HISS+SOC run on MgRb₂HF₃ (space group Immm), (100) surface, slab thickness = 6.1 Å (remark: doubtful: it includes the strain energy of another functional's geometry) finished: surface energy γ = 0.37 J/m²
DFT-r2SCAN run on Sn3GeO8 (space group Immm), (010) surface, 9.9 Å film finished: surface energy γ = 1.33 J/m²
EAM (force field) run on CuAg₃Co₃ (space group R3m), (112̄0) surface, slab thickness = 6.7 Å finished: surface energy γ = 1.36 J/m²
DFT-HSE06 run on Ga₆ZnMg₅ (space group Immm), (001) surface, slab thickness = 6.3 Å (remark: doubtful: it includes the strain energy of another functional's geometry) finished: surface energy γ = 0.72 J/m²
r2SCAN+rVV10 run on Al₅NiCo₂ (space group I4mm), (100) surface, slab thickness = 5.9 Å finished: surface energy γ = 1.78 J/m²
PET-OMAD-S (machine-learned potential) run on TiZrSi (space group P4/nmm), (100) surface, slab thickness = 7.5 Å finished: surface energy γ = 2.21 J/m²
MS0 run on NbRbCl₆ (space group R3̄), (112̄0) surface, slab thickness = 4.7 Å (remark: doubtful: it includes the strain energy of another functional's geometry) finished: surface energy γ = 0.04 J/m²
PET-OMat-S (machine-learned potential) run on Al₂BPAs₂ (space group P3m1), (112̄0) surface, slab thickness = 3.7 Å finished: surface energy γ = 0.27 J/m²
DFT-HSE06 run on AgPd₂Sc₂ (space group P4/mbm), (100) surface, slab thickness = 11.0 Å (remark: doubtful: it includes the strain energy of another functional's geometry) finished: surface energy γ = 1.41 J/m²
SevenNet-l3i5 (machine-learned potential) run on CrCuS₂ (space group R3m), (112̄0) surface, slab thickness = 5.2 Å finished: surface energy γ = 0.52 J/m²
PET-OMAD-S (machine-learned potential) run on Pd₅Pt (space group P6̄m2), (112̄0) surface, slab thickness = 8.2 Å finished: surface energy γ = 1.89 J/m²
PET-OMat-S+D3(BJ) (machine-learned potential) run on SrBaPBr (space group R3m), (112̄0) surface, slab thickness = 9.0 Å finished: surface energy γ = 0.71 J/m²
DFT-HSE06 run on AlAu₈ (space group C2/m), (100) surface, slab thickness = 13.2 Å (remark: doubtful: it includes the strain energy of another functional's geometry) finished: surface energy γ = 0.97 J/m²
DFT-PBEsol run on Ru₂NbTi (space group P4/mmm), (110) surface, slab thickness = 4.3 Å finished: surface energy γ = 2.43 J/m²
DFT-r2SCAN run on Gd2S3-type Sc2O3 (space group Pnma), (100) surface, 5.6 Å film finished: surface energy γ = 0.86 J/m²
vdW-DF-cx run on Au₂NiMg₄ (space group R3̄m), (101̄0) surface, slab thickness = 6.4 Å (remark: doubtful: it includes the strain energy of another functional's geometry) finished: surface energy γ = 1.43 J/m²
r2SCAN+SOC run on ScZrS (space group P4/nmm), (100) surface, 5.4 Å film (remark: doubtful: it includes the strain energy of another functional's geometry) finished: surface energy γ = 1.37 J/m²
DFT-HSE06 run on Zr2Mo2C3 (space group R3m), (11-20) surface, 7.9 Å film (remark: doubtful: it includes the strain energy of another functional's geometry) finished: surface energy γ = 2.60 J/m²
BLYP run on MgHf2S4 (space group C2/m), (001) surface, 11.0 Å film (remark: doubtful: it includes the strain energy of another functional's geometry) finished: surface energy γ = 1.39 J/m²
DFT-r2SCAN run on Sc₃CP (space group Cmcm), (110) surface, slab thickness = 10.0 Å finished: surface energy γ = 1.75 J/m²
r2SCAN+rVV10 run on TaYN₂O (space group Pnma), (100) surface, slab thickness = 11.4 Å (remark: doubtful: it includes the strain energy of another functional's geometry) finished: surface energy γ = 1.89 J/m²
DFT-PBEsol run on ZrHfN₂ (space group P6̄m2), (112̄0) surface, slab thickness = 4.7 Å finished: surface energy γ = 2.81 J/m²
DFT-HSE06 run on Ag₂Y₃Si₄ (space group C2/m), (010) surface, slab thickness = 4.2 Å (remark: doubtful: it includes the strain energy of another functional's geometry) finished: surface energy γ = 1.14 J/m²
DFT-r2SCAN run on RhTi₂ (space group I4/mmm), (001) surface, slab thickness = 9.7 Å finished: surface energy γ = 2.82 J/m²
DFT-PBEsol run on LaSbO4 (space group I41/a), (001) surface, 8.7 Å film finished: surface energy γ = 0.82 J/m²
DFT (LDA) run on ZrLaTe₃ (space group C2/m), (110) surface, slab thickness = 7.8 Å (remark: doubtful: it includes the strain energy of another functional's geometry) finished: surface energy γ = 0.70 J/m²
DFT (LDA) run on PtTa (space group P4/mmm), (110) surface, slab thickness = 5.9 Å (remark: doubtful: it includes the strain energy of another functional's geometry) finished: surface energy γ = 3.16 J/m²
DFT-r2SCAN run on InAuPd₂Sc₄ (space group R3̄m), (112̄0) surface, slab thickness = 4.7 Å finished: surface energy γ = 1.15 J/m²
DFT-r2SCAN run on TiMgN₂ (space group R3̄m), (112̄0) surface, slab thickness = 13.5 Å finished: surface energy γ = 2.56 J/m²
DFT-PBEsol run on Al₂Ga₃InN₆ (space group C2), (100) surface, slab thickness = 4.8 Å finished: surface energy γ = 2.13 J/m²
LAK run on Al₂BAs₃ (space group Imm2), (100) surface, slab thickness = 11.2 Å (remark: doubtful: it includes the strain energy of another functional's geometry) finished: surface energy γ = 0.78 J/m²
DFT-HSE06 run on PdCsBr₃ (space group C2/c), (110) surface, slab thickness = 12.7 Å (remark: doubtful: it includes the strain energy of another functional's geometry) finished: surface energy γ = 0.09 J/m²